Task: estimate the r²SCAN result for Ca₅NbN₅ (Pbcm).
Answer: mean atomic volume 16 Å^3/atom

Task: estimate the r²SCAN result for NiIrSi₂ (Pmc2₁).
Answer: mean atomic volume 13 Å^3/atom

Task: estimate the r²SCAN+rVV10 result for RbTl₂ZnBr₅ (I4/mcm).
Answer: mean atomic volume 32 Å^3/atom

Task: estimate the r²SCAN result for LuCo₃ (R-3m).
Answer: mean atomic volume 14 Å^3/atom

Q: What does r²SCAN+rVV10 give for C₁₅H₁₆BrNO₄ (P2₁)?
A: The mean atomic volume is 10 Å^3/atom.

Task: estimate the r²SCAN result for Ba₂Pd₆SbP (R-3m).
Answer: mean atomic volume 22 Å^3/atom

Q: What does r²SCAN give for Ac(SeO₄)Cl (C2/m)?
A: The mean atomic volume is 20 Å^3/atom.

Q: What does r²SCAN give for Sr₃Au₄Al₄ (Immm)?
A: The mean atomic volume is 22 Å^3/atom.

Q: What does r²SCAN give for Na₃Cd₂PtO₆ (C2/m)?
A: The mean atomic volume is 12 Å^3/atom.

Task: estimate the r²SCAN+U+rVV10 result for Rb2NaMoCl6 (Fm-3m).
Answer: mean atomic volume 27 Å^3/atom

Q: What does r²SCAN+rVV10 give for Y2At3 (C2/m)?
A: The mean atomic volume is 41 Å^3/atom.

Q: What does r²SCAN give for LaYW₂C₃ (Cm)?
A: The mean atomic volume is 16 Å^3/atom.

Q: What does r²SCAN give for Ba₂LaNb₅O₁₅ (P4/mbm)?
A: The mean atomic volume is 14 Å^3/atom.

Q: What does r²SCAN give for EuLuSi₄N₇ (P6₃mc)?
A: The mean atomic volume is 12 Å^3/atom.

Task: estimate the r²SCAN result for Y₄PdGe₃ (Pmm2).
Answer: mean atomic volume 23 Å^3/atom

Task: estimate the r²SCAN result for LaZn₉In₂ (R-3m).
Answer: mean atomic volume 18 Å^3/atom

Task: estimate the r²SCAN result for ScMg₃Pd₃ (R3m).
Answer: mean atomic volume 18 Å^3/atom

Task: estimate the r²SCAN result for Sr₂ReO₃N (Cmcm).
Answer: mean atomic volume 14 Å^3/atom

Q: What does r²SCAN+rVV10 give for Tl₂SnTeSe (P2₁/m)?
A: The mean atomic volume is 33 Å^3/atom.

Q: What does r²SCAN give for MgAg₃Al₂ (P4/mmm)?
A: The mean atomic volume is 17 Å^3/atom.

Task: estimate the r²SCAN result for GdBN₂ (R-3c).
Answer: mean atomic volume 11 Å^3/atom

Task: estimate the r²SCAN+rVV10 result for C₁₈H₂₆N₂O₂₀Yb₂ (P-1).
Answer: mean atomic volume 10 Å^3/atom

Q: What does r²SCAN+rVV10 give for Cs3Ac2ScS6 (C2/m)?
A: The mean atomic volume is 31 Å^3/atom.

Task: estimate the r²SCAN result for Ag₂MgHgCl₆ (R3).
Answer: mean atomic volume 23 Å^3/atom

Q: What does r²SCAN give for Zr6TiZn5 (Cmmm)?
A: The mean atomic volume is 19 Å^3/atom.

Task: estimate the r²SCAN result for SrEuZnN₂ (I4mm).
Answer: mean atomic volume 18 Å^3/atom

Task: estimate the r²SCAN result for La₄Ir₃Ga (Pmm2).
Answer: mean atomic volume 25 Å^3/atom

Q: What does r²SCAN+rVV10 give for PbGaO₂Cl (P2₁/m)?
A: The mean atomic volume is 18 Å^3/atom.

Q: What does r²SCAN give for Zr2FeSi2 (C2/m)?
A: The mean atomic volume is 16 Å^3/atom.

Q: What does r²SCAN give for YZr2Zn3 (P4/mmm)?
A: The mean atomic volume is 20 Å^3/atom.

Q: What does r²SCAN+rVV10 give for Rb₂CaYbSb₂ (P-4m2)?
A: The mean atomic volume is 40 Å^3/atom.

Task: estimate the r²SCAN result for ZrPt7Ge2 (I4/mmm).
Answer: mean atomic volume 16 Å^3/atom